Crystal  Theory  Remark  Segregation energy relative to the same defect in bulk CoSi<sub>2</sub> (negative = favourable) [eV]
diffusion of the pair of substitutional B and a vacancy on Si sites along the Σ5 (310)[001] symmetric tilt grain boundary in fluorite CoSi2  r²SCAN  not checked against measurements  -2.71